Simulation summary

With harmonic transition-state theory on RPBE//rev-vdW-DF2, we obtain for SiH$_{2}$F(ads) → SiHF(ads) + H(ads) on the Rh(211) surface a log10 of the backward rate constant in site⁻¹ s⁻¹ at 300 °C and unit coverages of 8.4.
Calculations on CFO(ads) → CO(ads) + F(ads) on the Co(0001) surface with harmonic transition-state theory on r2SCAN+rVV10//rev-vdW-DF2 (remark: the same calculation in rev-vdW-DF2 missed its lab check on barriers) yield a base-10 logarithm of the forward reaction rate constant in s⁻¹ at 200 °C of 11.6, a base-10 logarithm of the forward reaction rate constant in s⁻¹ at 300 °C of 11.8, a base-10 logarithm of the forward reaction rate constant in s⁻¹ at 400 °C of 12.0 and a log10 of the backward rate constant in site⁻¹ s⁻¹ at 300 °C and unit coverages of -2.3.
Calculations on the initial uptake of bis(cyclopentadienyl)ruthenium after the inhibitor acetic acid (100 Pa; a layer with a one-molecule gap in each cell wherever it stays) on clean Ru(0001) vs. amorphous SiO$_{2}$ with 4.1 OH/nm² (gas-phase precursor at a pressure of 10 Pa) with transition-state theory on rev-vdW-DF2//r2SCAN+rVV10 (no better than guessing on published processes) (remark: this method missed its lab check on sticking probabilities; first steps on ideal surfaces, not a film's selectivity; one patch of a glass that a learned potential made; the slab has a lower form; this approach missed its lab check on selectivity; uptake on Ru(0001) is rough) yield an orders of magnitude by which uptake on Ru(0001) is faster than on SiO$_{2}$ at 150 °C of -8.4.
Calculations on Ta replacing Al at an intrinsic superlattice stacking fault with (111) fault plane in scandium trialuminide (Pm$\bar{3}$m, No. 221) (fault vector 1/3[$\bar{1}$$\bar{1}$2]) with r²SCAN (remark: not checked against measurements) yield an E$_{seg}$ at the site nearest the fault plane, negative for binding of -0.178 eV, an E$_{seg}$ at the most stable site near the fault, negative for binding of -0.195 eV and a Δγ per 1% of sites (dilute random solution estimate) of -16.0 mJ/m².
Calculations on the reaction O-H* + HfI4 → O-HfI3* + HI at a full inhibitor layer of bis(dimethylamino)dimethylsilane (bound by SiMe2(NMe2)2 + H* → SiC4H12N* + C2H7N; 1.7 per nm²), less one molecule per cell, on amorphous HfO$_{2}$ with 6.7 OH/nm² (surface cell area 1.19 nm²) with HSE06-D3(BJ)//r2SCAN+rVV10 (remark: not checked against measurements; from a constrained structure, not a true saddle; one patch of a glass that a learned potential made; the top may be a constrained point on the way into the layer) yield a saddle-point energy relative to the isolated reactants of -1.79 eV and an increase in TS energy caused by the inhibitor, relative to the uninhibited surface, each at its best site of 0.82 eV.
Calculations on the lithium–lutetium neutral-atom pair in isolation (lowest electronic state found, relative to the separated-atom limit) with scalar-relativistic MP2 (remark: not checked against measurements) yield an E$_{int}$ at R = 0.9 Å of 49.14 eV, an E$_{int}$ at R = 1 Å of 32.41 eV, an E$_{int}$ at R = 1.1 Å of 21.61 eV, an E$_{int}$ at R = 1.2 Å of 14.63 eV, an E$_{int}$ at R = 1.3 Å of 10.10 eV and an E$_{int}$ at R = 1.4 Å of 7.151 eV.
With PBEsol, we obtain for the θ-CuAl$_{2}$ ($\bar{7}$ $\bar{3}$ 2)/($\bar{3}$ $\bar{1}$ 6) 56° asymmetric GB (remark: not checked against measurements) a grain boundary energy per unit area of 0.45 J/m².
Calculations on a free-standing 1.09 nm thick (110) film of Ir (Fm-3m) (8 atomic layers, with 9.5 Cl atoms/nm² adsorbed in an ordered layer on the top face, 300 K, current along [1-10]) with PBEsol + non-self-consistent spin-orbit coupling on rescaled r2SCAN geometries (remark: not checked against measurements; functionals differ widely on its moments; the adsorbed atoms are so close that they probably repel and overlap) yield a Sharvin conductance per width G$_{Sh}$/W at a Fermi-level offset of -0.2 eV of 16.3 G₀/nm, a Sharvin conductance per width G$_{Sh}$/W at a Fermi-level offset of -0.1 eV of 16.5 G₀/nm, a Sharvin conductance per width G$_{Sh}$/W at a Fermi-level offset of +0.1 eV of 19.9 G₀/nm and a Sharvin conductance per width G$_{Sh}$/W at a Fermi-level offset of +0.2 eV of 19.8 G₀/nm.
With a collision-limit estimate on ωB97M(2)//PBE0-D3(BJ), we obtain for the gas-phase reaction Ca(OAc)2 → Ca(OAc) + OAc (remark: not checked against measurements) an upper-limit estimate of log10(k$_{∞}$ / s⁻¹) at T = 200 °C of -40.5, an upper-limit estimate of log10(k$_{∞}$ / s⁻¹) at T = 300 °C of -30.0 and an upper-limit estimate of log10(k$_{∞}$ / s⁻¹) at T = 400 °C of -22.7.
Calculations on an In atom (bonded to 5 O at 2.15 to 2.30 Å) in amorphous InGaO_x (In/Ga = 3/1) (pristine, quenched model 3) with LAK on r2SCAN geometries (remark: such values missed their lab check, which had only other elements; a learned potential made the glass) yield a C_Q(¹¹⁵In) of 243 MHz.
With r2SCAN ΔSCF on r2SCAN+rVV10 geometries, we obtain for a surface Zn atom (bonded to 3 O, and to F of the adsorbate; 1.6 Å below the adsorbate-free surface's top heavy atom) beside intact adsorbed BF3 on pristine am-InGaZnO$_{4}$ surface (adsorbed at a surface density of 0.86 × 10¹⁴ per cm²) (remark: its lab check passed, but had no case like this; one small patch, and a learned potential made the glass; its calibration, in a metal, may not carry over) a Zn 2p3/2 core-level binding energy (CLBE, from the surface's pre-adsorption vacuum level, aligned to one measured peak) of 1027.67 eV.
Calculations on one impact of a neutral 25 eV Ar atom on bare W(110) (incident along the normal, aimed at a point 0.1 Å from the middle of the widest gap between the top atoms, on a line that passes 1.57 Å from W at the top and 1.73 Å from W at the top, slab at 0 K) with r2SCAN molecular dynamics (remark: one trajectory, not a mean) yield a final kinetic energy E$_{k}$ of the atoms left behind after a 429 fs simulation of 6.61 eV, a net potential energy gained by the end of the 429 fs simulation of 6.80 eV and a heat carried away to the surrounding material via damping during the entire 429 fs simulation of 6.78 eV.